beta-tin, -2.4% [100] uniaxial strain by HSE06 (remark: doubtful) → E$_{strain}$ 3.588 meV per atom
Ta$_{2}$BaK$_{2}$O$_{7}$ (I4/mmm), same cell size and shape as K$_{2}$SrTa$_{2}$O$_{7}$ by r2SCAN+D3(BJ) → lowest ω$_{opt}$(Γ) (< 0 if imaginary) 73.76 cm⁻¹, mean high-frequency relative permittivity 3.978, isotropically averaged refractive index n(λ → ∞) 1.994, birefringence n$_{∥}$ − n$_{⊥}$ relative to the optic axis -0.124